Computed values

r2SCAN with HSE06 band edges run on CN4Si2 (Aea2), Li interstitial defect, Δμi = 0 for all elements, relative to the elemental phases (remark: a lower state may be missing; not checked against measurements) finished: formation energy with Fermi level in mid gap = -0.93 eV, most stable charge with Fermi level in mid gap = 1 e
rev-vdW-DF2 with HSE06 band edges run on 2H-MoTe2 (P63/mmc), Ti on Mo's site, with the pure elements as reservoirs (remark: not checked against measurements) finished: formation energy with Fermi level in mid gap = -0.78 eV, most stable charge with Fermi level in mid gap = -1 e
rev-vdW-DF2 with HSE06 band edges run on rutile O2Ti, Si interstitial defect, Δμi = 0 for all elements, relative to the elemental phases (remark: a lower state may be missing; not checked against measurements) finished: formation energy with Fermi level in mid gap = -5.15 eV, most stable charge with Fermi level in mid gap = 4 e
DFT-HSE06 run on monoclinic HfO2, substitutional La on the Hf site, Δμi = 0 for all elements, relative to the elemental phases (remark: a hybrid suits this metal reservoir poorly; not checked against measurements) finished: formation energy with Fermi level in mid gap = 2.36 eV, most stable charge with Fermi level in mid gap = -1 e, formation energy with Fermi level at valence band top (charge +1) = 3.42 eV, formation energy with Fermi level at valence band top (charge -1) = 5.20 eV
rev-vdW-DF2 with HSE06 band edges run on baddeleyite (O2Zr), Ta interstitial defect, Δμi = 0 for all elements, relative to the elemental phases (remark: a lower state may be missing; an unsure finite-size correction; not checked against measurements) finished: formation energy with Fermi level in mid gap = 1.67 eV, most stable charge with Fermi level in mid gap = 4 e
rev-vdW-DF2 with HSE06 band edges run on ordered Hf0.5Zr0.5O2 (P-1), substitutional As on the Zr site, ordered alloy, chemical potentials referenced to the elemental phases (remark: not checked against measurements) finished: formation energy with Fermi level in mid gap = 7.56 eV, most stable charge with Fermi level in mid gap = -1 e
rev-vdW-DF2 with HSE06 band edges run on zinc-blende AsGa, C interstitial defect, Δμi = 0 for all elements, relative to the elemental phases (remark: a lower state may be missing; not checked against measurements) finished: formation energy with Fermi level in mid gap = 4.94 eV, most stable charge with Fermi level in mid gap = 0.00 e
rev-vdW-DF2 with HSE06 band edges run on YAG (Al5O12Y3), substitutional Ru on the Al site, site 16a, first shell 6 × O at 1.92 Å on average, μi = μi(elemental) (remark: not checked against measurements) finished: formation energy with Fermi level in mid gap = 6.78 eV, most stable charge with Fermi level in mid gap = 1 e
DFT-HSE06 run on wurtzite AlN (P6_3mc), Mn interstitial defect, Δμi = 0 for all elements, relative to the elemental phases (remark: a lower state may be missing; a hybrid suits this metal reservoir poorly; not checked against measurements) finished: formation energy with Fermi level in mid gap = 5.75 eV, most stable charge with Fermi level in mid gap = 1 e, formation energy with Fermi level at valence band top (charge +3) = -0.33 eV, formation energy with Fermi level at valence band top (charge +2) = 0.22 eV, formation energy with Fermi level at valence band top (charge +1) = 2.95 eV, formation energy with Fermi level at valence band top (charge 0) = 7.59 eV
DFT-HSE06 run on 3R-MoS2, substitutional C on the S site, site 3a, first shell 3 × Mo at 2.40 Å on average, μi = μi(elemental) (remark: not checked against measurements) finished: formation energy with Fermi level in mid gap = 3.86 eV, most stable charge with Fermi level in mid gap = -1 e, formation energy with Fermi level at valence band top (charge 0) = 3.89 eV, formation energy with Fermi level at valence band top (charge -1) = 4.53 eV
r2SCAN+rVV10 with HSE06 band edges run on 1T-HfS2 (P-3m1), substitutional Cl on the S site, Δμi = 0 for all elements, relative to the elemental phases (remark: not checked against measurements) finished: formation energy with Fermi level in mid gap = -0.88 eV, most stable charge with Fermi level in mid gap = 1 e
rev-vdW-DF2 with HSE06 band edges run on greenockite (CdS), substitutional Co on the Cd site, Δμi = 0 for all elements, relative to the elemental phases (remark: not checked against measurements) finished: formation energy with Fermi level in mid gap = 1.24 eV, most stable charge with Fermi level in mid gap = 0.00 e
DFT-HSE06 run on 3C-SiC (F-43m), interstitial B, with the pure elements as reservoirs (remark: a lower state may be missing; not checked against measurements) finished: formation energy with Fermi level in mid gap = 4.56 eV, most stable charge with Fermi level in mid gap = 3 e, formation energy with Fermi level at valence band top (charge +3) = 1.22 eV, formation energy with Fermi level at valence band top (charge +2) = 2.62 eV, formation energy with Fermi level at valence band top (charge +1) = 4.21 eV
r2SCAN+rVV10 with HSE06 band edges run on 2H-MoSe2 (P6_3/mmc), substitutional Sb on the Se site, Δμi = 0 for all elements, relative to the elemental phases (remark: not checked against measurements) finished: formation energy with Fermi level in mid gap = 1.70 eV, most stable charge with Fermi level in mid gap = -1 e
r2SCAN+rVV10 with HSE06 band edges run on cristobalite-like GeSe2 (I-42d), substitutional N on the Se site, Δμi = 0 for all elements, relative to the elemental phases (remark: not checked against measurements) finished: formation energy with Fermi level in mid gap = 1.83 eV, most stable charge with Fermi level in mid gap = -1 e
DFT-HSE06 run on ordered In0.75Al0.25As (P-43m), substitutional B on the In site, ordered alloy, chemical potentials referenced to the elemental phases (remark: not checked against measurements) finished: formation energy with Fermi level in mid gap = 1.93 eV, most stable charge with Fermi level in mid gap = 0.00 e, formation energy with Fermi level at valence band top (charge 0) = 1.93 eV